DFT results

Within PET-OMAD-S (machine-learned potential), beta-F2Pb (at 15 gigapascals) is found to have a modulus of rigidity (Hill average) of 18.51 GPa, a VRH-averaged elastic modulus E of 53.19 GPa, a C11 of 166.6 GPa, a C12 of 128.2 GPa, a C44 of 18.08 GPa and a Poisson's ratio ν_H in the Hill approximation of 0.437. Measurements on F2Pb (cubic, Fm-3m) at ambient pressure find a C11 of 88.8 GPa (single crystal, 300 K), a C12 of 47.2 GPa (single crystal, 300 K) and a C44 of 24.54 GPa (single crystal, 300 K). Measurements on F2Pb (β, Fm-3m) at ambient pressure find a shear modulus of 22.7 GPa, a Young's modulus of 60.6 GPa and a Poisson's ratio of 0.33.